Calculated properties

Formula; Symmetry; System; Functional; Remark; IP [eV]
KTlCdSnTe4; I222; (010) surface, 4.2 Å film; HISS; -; 6.05
CaCuBi; -; (110) film, about 9 Å thick; LDA; -; 3.10
rhombohedral RbAgF2; R-3m, #166; (10-10)-oriented surface, 3.5 Å film; PBEsol; -; 4.86
KICl2; C2/c; (001) surface, 8.7 Å film; PBEsol; -; 6.43
cesium bromide (CsBr); -; (10-10) film, about 13 Å thick, with Tl for the outermost Cs; N12; -; 5.41
CaCl2; P42/mnm; (101) surface, 10.4 Å film; r2SCAN; -; 7.50
rhombohedral KLiTlSb; R3m, #160; (11-20)-oriented surface, 7.1 Å film; LDA; -; 3.67
KCuS; Pnma; (001) surface, 6.2 Å film; PBEsol; -; 3.27
monoclinic SbS2; C2/m, #12; sheet, 2 layers; LDA; -; 4.91
cubic KNa2Sb; Fm-3m, #225; (110)-oriented surface, 5.4 Å film; rev-vdW-DF2; -; 2.84
tetragonal MnFe2F8; I-42m, #121; (101)-oriented surface, 8.7 Å film; LDA+U; not the ground state; 8.67
La2CoAlO6; R-3; (11-20) surface, 5.4 Å film; PBEsol+SOC; doubtful; 4.95
ZrTeS4; -; neutral zirconium-on-tellurium antisite in a sheet, 36-atom cell; HISS; -; 6.80
hexagonal Ba2AgAuAs2; P-6m2, #187; (11-20)-oriented surface, 4.5 Å film; PBEsol; -; 3.31
monoclinic CeY3S6; P21/m, #11; (010)-oriented surface, 5.9 Å film; PBEsol; -; 3.84
BaCa2Br6; P-31m; (11-20) surface, 11.0 Å film; HSEsol; -; 7.82
rhombohedral InSbSeTe2; R-3m, #166; sheet, 2 layers; HSE06+D3; -; 5.02
SrScCuTe3; Cmcm; (110) surface, 4.0 Å film; HSE06; -; 5.13
In4S5Br; -; sheet, far pair; HSE06; doubtful; 4.64
La2SnO5; Pbam; (010) surface, 9.7 Å film; PBEsol+D3; -; 4.09
B-type yttrium oxide; -; (001)-oriented surface, 5.6 Å film; HSE06; -; 3.69
triclinic H3CdSI3; P1, #1; sheet, 1 layer; r2SCAN+rVV10; doubtful; 6.14
AgBS2; -; (100) film, about 13 Å thick (on the ordered crystal's own axes), with Te for the outermost S; HSE06; -; 5.63
orthorhombic NbVN2; Imm2, #44; (100)-oriented surface, 5.7 Å film; r2SCAN; doubtful; 3.99